Calculated properties

compound	system	theory	remark	result
(201) surface of antipolar orthorhombic (Pbca) Hf0.5Zr0.5O2	long axis a, bare, lowest termination found	r2SCAN+rVV10	not checked against measurements	surface energy 1.88 J/m²
(201) surface of antipolar orthorhombic (Pbca) HfO2	long axis a, with water at a chemical potential of -1.5 eV from a free molecule's energy at 0 K, lowest termination found	r2SCAN+rVV10	not checked against measurements	surface energy 1.99 J/m²; water coverage 0 H2O per nm²